Computed values

formula; space group; system; method; result
Nb3 Pb2 Ti3; R32; -; DFT-PBEsol; "density of states within about 0.2 eV of the Fermi energy 1.548 states/eV per atom; spin polarization near EF 0.61 %; highest spin moment of any atom 0.055 μB"
WNi7; Fm-3m; +1.6% uniaxial strain along [111]; DFT (LDA); density of states within about 0.2 eV of the Fermi energy 1.147 states/eV per atom
MgZr4N5; Immm; -1.5% biaxial strain in the (001) plane; DFT-PBEsol; "density of states within about 0.2 eV of the Fermi energy 0.238 states/eV per atom; strain energy Es 8.738 meV atom⁻¹; ⟨σ∥⟩ (tension positive) -8.249 GPa"
In1 Nb1 Ru2; Fm-3m; -; DFT-PBEsol; "density of states within about 0.2 eV of the Fermi energy 0.108 states/eV per atom; G_Hill 105.5 GPa; aggregate Young's modulus Y (VRH) 275.3 GPa; elastic stiffness c11 364.4 GPa; elastic stiffness c12 170.7 GPa; elastic stiffness c44 111.7 GPa"
Al6 Ga2 Ir1; P-62m; -; DFT (r2SCAN); density of states within about 0.2 eV of the Fermi energy 0.277 states/eV per atom
Al2 As4 Ca2 Sr1; C2/m; -; DFT-PBEsol; density of states within about 0.2 eV of the Fermi energy 0.028 states/eV per atom
1T-TiSe2; -; uniaxially strained by -0.75% along [1-100]; HSE06+D3(BJ); density of states within about 0.2 eV of the Fermi energy 0.097 states/eV per atom
Cd1 Hg2 Te3; P-3m1; with the lattice vectors of Hg2ZnTe3; DFT-PBEsol; density of states within about 0.2 eV of the Fermi energy 0.441 states/eV per atom